Simulation summary

Al(CH3)Cl2(ads) on RuAl(110) with Al/Ru termination by detailed balance with unit sticking on optB88-vdW//rev-vdW-DF2 (remark: the same calculation in rev-vdW-DF2 missed its lab check on binding energies) → lg(k_des/s⁻¹) at T = 200 °C -4.5, lg(k_des/s⁻¹) at T = 300 °C -0.8, lg(k_des/s⁻¹) at T = 400 °C 1.8
amorphous In-Ga-Zn-O (In:Ga:Zn = 1:4:1), O atom (bonded to 2 Ga and 1 Zn; 3.65 Å from the defect) at an O vacancy holding two H (charge 0; as two H on metals; the missing O was bonded to 1 In, 1 Ga and 1 Zn; nearest metals Zn at 2.1 Å, Ga at 2.2 Å, In at 2.6 Å, Ga at 2.8 Å and Zn at 3.1 Å) by r2SCAN (remark: such values missed their lab check; a learned potential made the glass) → nuclear quadrupole coupling constant C_Q of ¹⁷O 6.25 MHz, η (EFG) 0.22
polar orthorhombic (Pca21) ZrO2 with Al on 3.12% of the cation sites and Cl on 1.56% of the anion sites, stress-free, one quasi-random Zr31AlO63Cl cell, single domain, axis 1 the long one and 3 along the polarization as counted from fluorite by r2SCAN (remark: not checked against measurements) → stiffness matrix element C44 83 GPa, stiffness matrix element C55 69 GPa, stiffness matrix element C66 108 GPa
gas-phase ligand exchange Ti(N(CH3)2)2Cl2 + SiH2Cl2 → Ti(N(CH3)2)Cl3 + SiH2ClN(CH3)2 by ωB97X-D3(BJ) → ΔSTS (298 K, 1 bar, singlet, step 1 of 2, vs. separated reactants) -196.8 J/(mol K), ZPE contribution to ΔH‡ referenced to infinitely separated reactants (singlet channel, step 1 of 2) 5.0 kJ/mol
single magnesium adatom at an A-type step, with its square microfacet, on Ni(111) by transition-state theory on r2SCAN+rVV10 with RPBE's prefactor (remark: this method missed its lab check on barriers; only a scale, as the barrier is under 3 kT) → terrace hopping rate per path at 25 °C 7.4e+11 s⁻¹, terrace hopping rate per path at 100 °C 9e+11 s⁻¹, terrace hopping rate per path at 250 °C 1.1e+12 s⁻¹, terrace hopping rate per path at 400 °C 1.3e+12 s⁻¹
cobalt adatom on free-standing single-layer 1T-SnS2 by HSE06 (remark: the adatom has sunk in, nearly as a split interstitial; such values missed their lab check) → E(+1/0) - E_VBM 1.69 eV, E_CBM - E(+1/0) 0.83 eV, ε(+1/0) − E_vac -5.75 eV
α-cristobalite SiO2(101) with 4.9 single silanols per nm², reaction O-SnBr3* + H2O → O-SnBr2(OH)* + HBr (co-reactant's ligand exchange; following O-H* + SnBr4 → O-SnBr3* + HBr; the grafted Sn is bonded to one O of the surface), 1.63 nm² cell by HSE06-D3(BJ)//r2SCAN+rVV10 with a ωB97M-V cluster correction (remark: r2SCAN+rVV10 missed its lab check on barriers) → ΔE‡ relative to the adsorbed reactants 1.29 eV, energy of the transition state with respect to the infinitely separated reactants 0.34 eV, transition-state energy relative to the adsorbed products 0.17 eV, overall energy barrier including desorption (largest rise from any state to a subsequent one) 1.54 eV
Mg substituting for Al at the Σ11 (113)[1-10] symmetric tilt grain boundary of L1₂ Al3Sc, 1.81 solute atoms/nm² by r2SCAN → minimum Mg-Sc distance 2.89 Å, minimum Mg-Al distance 2.93 Å, Bader charge on the magnesium solute 1.30 e, GB expansion along the plane normal, referenced to the clean GB 0.03 Å
intermediate of the gas-phase ligand exchange Rh(EtCp)(cod) + AlCl3 → Rh(cod)Cl + Al(EtCp)Cl2, singlet, with both the old and the new bonds; cod: 1,5-cyclooctadiene by ωB97X-D3(BJ) → ΔS with respect to the free reactants at 298 K and 1 bar -177.3 J/(mol K), net charge of the first reactant fragment from Hirshfeld population analysis 0.25 e
diamond (Fd-3m) with 0.781% of the C atoms replaced by Si (1.4×10²¹ cm⁻³), periodic dopants in charge state q = 0, undoped lattice parameters from r2SCAN by r2SCAN (remark: not checked against measurements) → calculated ΔEg from dopant-induced strain only -0.029 eV
Σ3 (112)[1-10] symmetric tilt grain boundary in fluorite CoSi2 with Mn at the Si site, 2.89 solute atoms/nm² by LDA → Mn dopant magnetic moment 2.38 Bohr magnetons
monoclinic Ga2O3, defect pair of gallium-site calcium and a vacancy on the gallium sublattice (CaGa–VGa), Ga sites: CN = 4 to O, d_avg = 1.84 Å, and CN = 6 to O, d_avg = 2.00 Å, M = 1 μB (q = +1), 2 μB (q = 0) by HSE06 (remark: the same atoms are lower as another defect; the spin is unsure; may be a broken-symmetry spin state; the host also self-traps holes; such barriers missed their lab check, and real ones can be far lower) → classical hole-capture energy barrier from the crossing of the configuration-coordinate curves, initial charge 0 0.00 eV, Marcus barrier for valence-band hole capture by the 0 charge state 0.00 eV
Ti substituted on the Co sublattice at the Si-terminated CoSi2(111) ‖ Si-terminated 3C-SiC(111) coincidence interface, most compressed Co site substituted (one solute per 1.10 nm²), 9:13 commensurate cells, misorientation 13.9°, SiC strains 1.5% and 1.5% by r2SCAN (remark: not checked against measurements; an idealized interface, with no sites tried inside the SiC; may depend strongly on the coverage) → segregation energy from its most stable form, off the lattice sites beside an empty Co site, in bulk CoSi2 (negative if bound) 0.80 eV
amorphous oxide of Ga and Zn in the atomic ratio 1:2, O atom (bonded to 1 Ga and 3 Zn; 3.60 Å from the defect) at an O vacancy (charge 0; the missing O was bonded to 2 Ga and 1 Zn; nearest metals Zn at 1.5 Å, Ga at 1.9 Å, Ga at 2.4 Å, Zn at 3.2 Å and Zn at 3.4 Å) by HSE06 on r2SCAN geometries (remark: such values missed their lab check; a learned potential made the glass) → nuclear quadrupole coupling constant C_Q of ¹⁷O 3.53 MHz
solid Os(C14H15)(C5Me5) (C14H15 has SMILES Cc1c2c(c(C)[c-]3cccc13)CCC2), hypothetical molecular crystal built by substitution into the Ru analogue's structure, P-1, 2 f.u. per primitive cell by rev-vdW-DF2 → dens. 1.774 g/cm3, lowest optical phonon frequency ω_opt(Γ) 23 cm-1
Ru2Al3 [I4/mmm, tetragonal], vanadium diffusion by exchange with a vacancy, Ru-substitutional, in a pair with V_Ru, rich limits at Δμi = 0 or zero vacancy formation energy, whichever is reached first, without other compounds by r2SCAN (remark: this method missed its lab check; an upper bound; diffusion in real samples may be far faster) → Ru-rich activation energy for diffusion via equilibrium vacancies 5.61 eV, Al-rich activation energy for diffusion via equilibrium vacancies 3.70 eV